Calculated properties

Task: estimate the RPBE result for a MnCoGa(11-20) slab (No. 156) (slab: large).
Answer: E$_{ads}$(O) from RPBE -0.541 eV

Q: What does r2SCAN, against HSE06's band edges give for O at an interstitial site in ZnBeSi$_2$N$_4$ (No. 82)?
A: The donor ionisation energy (E$_C$ − E$_D$) is 2.41 eV, the acceptor ionization energy is 3.19 eV and the trap depth of the deepest defect level, relative to the nearest band edge is 2.37 eV.